Task: estimate the r²SCAN+U result for KCoTeO6 (space group P312).
Answer: formation enthalpy -1.13 eV/atom

Task: estimate the r²SCAN+rVV10 result for C22H13ClN2 (space group P-1).
Answer: formation enthalpy 0.09 eV/atom

Q: What does r²SCAN give for the platinum aluminum silicide PtAl₄Si (space group R3̄m)?
A: The formation enthalpy is -0.49 eV/atom.

Task: estimate the r²SCAN result for CsH₃Li₂S₃ (space group P2₁/m).
Answer: formation enthalpy -0.90 eV/atom

Task: estimate the r²SCAN result for the europium nickel silicide EuNiSi₂ (space group Cmcm).
Answer: formation enthalpy -0.70 eV/atom

Task: estimate the r²SCAN+rVV10 result for the cadmium antimonide CdSb₂ (space group Pna2₁).
Answer: formation enthalpy -0.02 eV/atom

Task: estimate the r²SCAN result for intermetallic Ti₃Nb (space group P6₃/mmc).
Answer: formation enthalpy 0.09 eV/atom

Task: estimate the r²SCAN+U result for F₇O₅V₄ (space group P1).
Answer: formation enthalpy -2.77 eV/atom